{"formula": "BaLa2Sc2O7", "sg": "P4_2/mnm", "case": "oxygen vacancy, 8j position, fractional coordinates 0.3, 0.3, 0.29, at the defect's most favourable allowed chemical potentials", "xc": "r2SCAN with HSE06 band edges", "remark": "further charges may be stable", "defect formation energy ΔHD,q (q = +2, EF = EV) [eV]": -6.68, "defect formation energy ΔHD,q (q = +1, EF = EV) [eV]": -3.47, "defect formation energy ΔHD,q (q = 0, EF = EV) [eV]": 0.67}